r2SCAN gives a (211) slab of quadruple perovskite HoCu3Fe4O12 a γ_surf of 1.3 J m-2.